the aqueous cleavage of the Si-N bond of Si(OH)3-N(CH3)2 (a cluster model of SiCN) by OH⁻ (3 further explicit waters, etchant at 1 mol/L, associative path) was studied in r2SCAN-D4/SMD//B3LYP-D4 (remark: this method missed its lab check), where its ΔG of the reactant complex vs. separated reactants (25 °C) equals -16.6 kJ mol⁻¹, its Gibbs free energy of the first transition state (Si-O bond formation and 2 H transfers) relative to the separated reactants at 25 °C equals 30.0 kJ mol⁻¹, its ΔG of the adduct intermediate with respect to the separate reactants at 25 °C equals -23.1 kJ mol⁻¹, its Gibbs energy of the Si–N cleavage transition state (TS2) at 25 °C measured from the reactants at infinite separation equals -20.4 kJ mol⁻¹ and its G_rel of the product complex (25 °C, reference: infinitely separated reactants) equals -68.1 kJ mol⁻¹.
the aqueous cleavage of the Si-As bond of Si(OH)3-AsH2 (a cluster model of arsenic-doped silicon) by OH⁻ (1 M etchant, 3 more waters treated explicitly, associative channel) was studied in ωB97M-V/C-PCM//B3LYP-D4 (remark: this method missed its lab check), where its ΔG of the reactant complex vs. separated reactants (25 °C) equals -22.8 kJ mol⁻¹, its G_rel of the Si–O bond-forming, H-transfer transition state TS1 (25 °C, zero at separated reactants) equals 34.5 kJ mol⁻¹, its relative free energy ΔG of the adduct IM1 at 25 °C (separated reactants taken as zero) equals -8.9 kJ mol⁻¹, its ΔG of the second intermediate vs. separated reactants (bond broken, new group bound to the center, 25 °C) equals -64.4 kJ mol⁻¹, its Gibbs free energy of TS3 (H transfer) relative to the separated reactants at 25 °C equals -41.5 kJ mol⁻¹ and its G_rel of the product complex (25 °C, reference: infinitely separated reactants) equals -82.7 kJ mol⁻¹.
Within ωB97M-V/SMD//B3LYP-D4, the ethylenediamine-assisted hydrolysis of the Si–Si bond in the silicon cluster model Si(SiH3)(OH)2-SiH3 in aqueous solution (1 M etchant, 3 more waters treated explicitly, associative channel) (remark: this method missed its lab check) is found to have a ΔG of the reactant complex vs. separated reactants (25 °C) of 1.5 kJ mol⁻¹, a Gibbs free energy of the first transition state (Si-O bond formation and 2 H transfers) relative to the separated reactants at 25 °C of 52.5 kJ mol⁻¹, a relative free energy ΔG of the adduct IM1 at 25 °C (separated reactants taken as zero) of 28.5 kJ mol⁻¹, a ΔG(TS2, Si–Si cleavage) vs. separated reactants at 25 °C of 31.7 kJ mol⁻¹, a ΔG of the second intermediate vs. separated reactants (bond broken, new group bound to the center, 25 °C) of -0.1 kJ mol⁻¹ and a Gibbs free energy of TS3 (H transfer) relative to the separated reactants at 25 °C of 1.7 kJ mol⁻¹.
Within ωB97M-V/C-PCM//B3LYP-D4, the aqueous oxidation of the Si-H bond of SiH(SiH3)2-H (a cluster model of silicon) by H2O2 with HF (3 further explicit waters, etchant at 1 mol/L, its parts already together, one-step oxidation) (remark: this method missed its lab check) is found to have a ΔG of the reactant complex vs. separated reactants (25 °C) of 36.2 kJ mol⁻¹ and a G_rel of the product complex (25 °C, reference: infinitely separated reactants) of -384.5 kJ mol⁻¹.